compound; space group; system; theory; result
NaGdSSe; R3m; (11-20) surface, 8.1 Å film; PBEsol; "mean distance to the closest neighbouring atom 2.698 angstrom; geometric slab thickness excluding atomic radii 6.388 angstrom; shortest nearest-neighbor distance 2.602 angstrom"
rock-salt tin(II) selenide; Fm-3m, no. 225; (110)-oriented surface, 8.4-Å-thick slab; PBEsol; "mean distance to the closest neighbouring atom 2.773 angstrom; geometric slab thickness excluding atomic radii 6.237 angstrom; shortest nearest-neighbor distance 2.772 angstrom"
MnP-type PdGe; Pnma; (001) surface, 9.5 Å film; PBE; "mean distance to the closest neighbouring atom 2.519 angstrom; geometric slab thickness excluding atomic radii 8.484 angstrom; shortest nearest-neighbor distance 2.491 angstrom"
hexagonal As2In2Sr; P63/mmc, no. 194; (11-20)-oriented surface, 8.6-Å-thick slab; PBE; "mean distance to the closest neighbouring atom 2.727 angstrom; geometric slab thickness excluding atomic radii 6.671 angstrom; shortest nearest-neighbor distance 2.584 angstrom"
D024 Ni3Ti; -; (0001)-oriented surface, 10.3-Å-thick slab; PBEsol; "mean distance to the closest neighbouring atom 2.450 angstrom; geometric slab thickness excluding atomic radii 8.146 angstrom; shortest nearest-neighbor distance 2.425 angstrom"
tetragonal ZrSiS (zirconium silicon sulfide); P4/nmm, no. 129; (100)-oriented surface, 3.5-Å-thick slab; r²SCAN; "mean distance to the closest neighbouring atom 2.436 angstrom; geometric slab thickness excluding atomic radii 3.049 angstrom; shortest nearest-neighbor distance 2.300 angstrom"
α-quartz SiO2; P3221; (0001) surface, 9.2 Å film; PBE; "mean distance to the closest neighbouring atom 1.599 angstrom; geometric slab thickness excluding atomic radii 8.423 angstrom; shortest nearest-neighbor distance 1.523 angstrom"
rhombohedral Bi2SeTe2; R3m, no. 160; atomically thin sheet, 2 monolayers; PBE+D3(BJ); "mean distance to the closest neighbouring atom 3.018 angstrom; vertical distance between the top and bottom atoms 17.32 angstrom; average interlayer distance d 9.905 angstrom"